{"formula": "Li2RuO3", "sg": "C2/m", "case": "C2 order with 50% unlike pairs", "xc": "DFT (r2SCAN)", "electronic density of states near the Fermi level (within about 0.4 eV) [states/eV per atom]": 0.419, "relative energy vs. Immm ordering [meV/atom]": 21.06}
{"formula": "tetragonal Na2MgSnS4", "sg": "I-42m", "xc": "BLYP+D3", "wavenumber of the lowest-lying optical phonon at the Brillouin zone centre (negative if imaginary) [cm⁻¹]": 19.98}
{"formula": "monoclinic TiSn3S4Se4", "sg": "Pm", "case": "-1.5% uniaxial strain along [010]", "xc": "r2SCAN+rVV10", "electronic density of states near the Fermi level (within about 0.4 eV) [states/eV per atom]": 0.176, "strain energy per atom [meV/atom]": 1.963, "applied uniaxial stress (σ > 0 for tension) [GPa]": -1.432}
{"formula": "Sr3Cd2O5", "sg": "Immm", "case": "on the lattice of Sr3Cu2O5", "xc": "SCAN+rVV10", "electronic density of states near the Fermi level (within about 0.2 eV) [states/eV per atom]": 0.144}
{"formula": "rhombohedral ordered HgSe0.75Te0.25", "sg": "R3m", "case": "+2% biaxial strain in the (0001) plane, other dimensions held", "xc": "OFR2", "calculated electronic band gap [eV]": 0.00}
{"formula": "tetragonal Sr5Ag", "sg": "P4/mmm", "case": "-2% biaxial strain in the (100) plane", "xc": "hybrid DFT (HSE06)", "electronic density of states near the Fermi level (within about 0.2 eV) [states/eV per atom]": 0.841, "strain energy per atom [meV/atom]": 4.162, "half-trace of the in-plane stress tensor (compression negative) [GPa]": -0.740}
{"formula": "K3CuS2", "sg": "I41/amd", "xc": "hybrid DFT (HSE06)", "calculated electronic band gap [eV]": 3.33}
{"formula": "orthorhombic ordered Mg0.5Hg0.5Te", "sg": "Aem2", "xc": "DFT (PBEsol)", "CBM effective mass [mₑ]": 0.08}